Computed values

With r²SCAN, we obtain for the point defect Bi<sub>Sn</sub> in tetragonal SnSi<sub>3</sub> (P-4m2, no. 115) (10% Bi) an a-axis length of 4.044 angstrom, a c lattice constant of 5.737 angstrom, a mean distance between the dopant and its 4 nearest neighbours of 2.668 angstrom and a volume change per atom of 0.281 %. Calculations on the (100) surface of GeSiN2O (P21) (9.6 Å film) with GGA-PBE yield an IP of 6.92 eV. Calculations on the point defect v<sub>O</sub><sup>0</sup> (3-fold site) in monoclinic MgTiO<sub>3</sub> (C2/m, no. 12) (30-atom cell) with r²SCAN yield a net μ<sub>spin</sub> per cell of 2.002 μB and a maximum site-projected spin moment of 0.599 μB. Calculations on the point defect v<sub>Sn</sub><sup>0</sup> in rhombohedral SnSi<sub>11</sub> (R3, no. 146) (48-atom cell) with DFT-LDA yield an average outward movement of the atoms coordinating the defect site of -0.459 angstrom and a maximum host-atom displacement of 0.476 angstrom. Calculations on orthorhombic Hf<sub>3</sub>Nb<sub>5</sub>C<sub>8</sub> (Amm2, no. 38) with r²SCAN (remark: doubtful) yield an electronic DOS in a window of about ±0.4 eV centered on the Fermi energy of 0.298 states/eV per atom. Calculations on the (100) surface of LaCuOSe (P4/nmm) (8.1 Å film) with HSE yield an EA of 1.91 eV. With GGA-PBEsol, we obtain for violarite (FeNi<sub>2</sub>S<sub>4</sub>) (Fd-3m, no. 227) an electronic DOS in a window of about ±0.4 eV centered on the Fermi energy of 0.545 states/eV per atom. Calculations on Sb substituting for As in omeiite (OsAs2) (Pnnm) (1 in 16) with r²SCAN yield a substitution energy of 0.68 eV.